Computed values

According to r2SCAN ΔSCF on r2SCAN+rVV10 geometries, a Cl atom (bonded to 2 Hf of the surface) of reacted GeCl4 (split into Cl3Ge (on Hf and O) and Cl (on Hf)) on bare, unpassivated (-111) surface of the monoclinic polymorph of HfO2 (adsorption density 0.76 nm⁻²) (remark: not checked against measurements; other products may be lower) has a Cl 2p3/2 BE shift (reference: Cl attached to Ge in GeCl4 vapor) of -3.01 eV, an initial-state contribution to the Cl 2p3/2 core-level shift relative to Cl bonded to Ge in gas-phase GeCl4 of -1.56 eV and an electronic relaxation part of the chlorine 2p3/2 XPS shift, referenced to Cl attached to Ge in GeCl4 vapour of -1.45 eV.
At the r2SCAN ΔSCF on r2SCAN+rVV10 geometries level, a Cl atom (bonded to W; Cl-W 2.29 Å) of intact adsorbed WOCl4 on Al2O3(0001) (α phase, clean surface) (adsorption density 0.73 nm⁻²) (remark: not checked against measurements; partly dissociated, with a bond stretched by over 18%; at best metastable, as a reacted form is lower; a bond of the surface opens; less sure, as electrons probably drifted into a level that the hole pulls down) shows a Cl 2p3/2 BE shift (reference: Cl attached to W in WOCl4 vapor) of -1.58 eV and an electronic relaxation part of the chlorine 2p3/2 XPS shift, referenced to Cl attached to W in WOCl4 vapour of -1.08 eV.
At the r2SCAN ΔSCF on r2SCAN+rVV10 geometries level, a Cl atom (bonded to Ti of the surface) of the adsorbed product of the step TaCl5 → TaCl4* + Cl* on bare (100) face of TiN (adsorption density 0.86 nm⁻²) (remark: not checked against measurements; the product may have lower forms) shows a ΔE_B(Cl 2p3/2) + Φ(adsorbate-free surface), relative to the average over 5 Cl bonded to Ta in gaseous TaCl5 of -5.34 eV, an initial-state part of the Cl 2p3/2 shift (relative to Cl bonded to Ta in gaseous TaCl5, a mean over 5 such atoms, after adding the adsorbate-free surface's work function) of -3.40 eV and a final-state (screening) part of the Cl 2p3/2 shift (relative to Cl bonded to Ta in gaseous TaCl5, a mean over 5 such atoms, after adding the adsorbate-free surface's work function) of -1.94 eV.
According to r2SCAN ΔSCF on r2SCAN+rVV10 geometries, a Cl atom (in Cl3V; bonded to V) of the adsorbed product of the step O-H* + VCl4 → O-VCl3* + HCl on SiO2(101) (α-cristobalite, single SiOH: 4.9 nm⁻²) (adsorption density 0.61 nm⁻²) (remark: not checked against measurements; the product may have lower forms) has a Cl 2p3/2 BE shift (reference: Cl attached to H in HCl vapor) of -3.22 eV, an initial-state contribution to the Cl 2p3/2 core-level shift relative to Cl bonded to H in gas-phase HCl of -0.74 eV and an electronic relaxation part of the chlorine 2p3/2 XPS shift, referenced to Cl attached to H in HCl vapour of -2.48 eV.